{"compound": "Mo4S5Se2Te", "space_group": "#6", "system": "2D sheet, 3-layer stack", "method": "r²SCAN+D3(BJ)-ATM+SOC", "electron effective mass [electron masses]": 0.49}
{"compound": "LiRbBr2", "space_group": "#71", "method": "r²SCAN", "electron effective mass [electron masses]": 0.39}
{"compound": "Zn2Cd3Te5", "space_group": "#8", "method": "GAM", "electron effective mass [electron masses]": 0.05}
{"compound": "K2FrH3", "space_group": "#164", "method": "PBEsol", "remark": "doubtful", "electron effective mass [electron masses]": 0.41}
{"compound": "Al3PAs2", "space_group": "#186", "method": "r²SCAN+D3(BJ)", "electron effective mass [electron masses]": 0.35}
{"compound": "Tl2CSe3", "space_group": "#15", "method": "PBEsol", "remark": "doubtful", "electron effective mass [electron masses]": 0.57}
{"compound": "AuCa2O2Br", "space_group": "#166", "method": "WC", "electron effective mass [electron masses]": 0.60}
{"compound": "ZrCu2STe2", "space_group": "#12", "method": "r²SCAN", "electron effective mass [electron masses]": 0.94}
{"compound": "Cd3Zn3S4Se2", "space_group": "C2", "method": "r²SCAN", "electron effective mass [electron masses]": 0.15}
{"compound": "AlGaIn2PAs3", "space_group": "#42", "method": "PBEsol", "electron effective mass [electron masses]": 0.04}
{"compound": "Al2TeSSe", "space_group": "Cc", "method": "LDA", "electron effective mass [electron masses]": 0.33}
{"compound": "Cu2Sr2OSeF2", "space_group": "#99", "method": "HSE06", "electron effective mass [electron masses]": 0.37}
{"compound": "Mn2Cu2Rb2Te3S", "space_group": "#5", "method": "r²SCAN", "remark": "not the ground state; doubtful", "electron effective mass [electron masses]": 1.06}
{"compound": "Ac2SrS2H4", "space_group": "#139", "method": "r²SCAN", "electron effective mass [electron masses]": 0.83}
{"compound": "HfCa6Se8", "space_group": "#225", "method": "AK13", "electron effective mass [electron masses]": 1.02}
{"compound": "MgS2C2O6F6", "space_group": "#148", "system": "2D sheet, 1-layer slab", "method": "rVV10", "electron effective mass [electron masses]": 0.70}
{"compound": "FrLiMgTe2", "space_group": "I-4m2", "method": "BEEF-vdW", "electron effective mass [electron masses]": 0.20}
{"compound": "Pb4SeTeS2", "space_group": "#65", "method": "r²SCAN", "remark": "doubtful", "electron effective mass [electron masses]": 0.18}
{"compound": "Zn2Si2PSb3", "space_group": "C2", "method": "PBEsol+D3(BJ)", "electron effective mass [electron masses]": 0.20}
{"compound": "ZnPS3", "space_group": "P-1", "system": "sheet, 2 layers", "method": "GLLB-SC", "remark": "doubtful", "electron effective mass [electron masses]": 0.87}
{"compound": "Na10AsPO8Te2", "space_group": "#115", "method": "HISS", "electron effective mass [electron masses]": 0.38}
{"compound": "Cs2PdS2", "space_group": "Immm", "method": "HSE06", "remark": "doubtful", "electron effective mass [electron masses]": 1.30}
{"compound": "GaIr2Nb2Sb", "space_group": "#122", "method": "r²SCAN+rVV10", "remark": "doubtful", "electron effective mass [electron masses]": 0.27}
{"compound": "HfZr2S3Se3", "space_group": "R3", "method": "HISS+SOC", "electron effective mass [electron masses]": 0.59}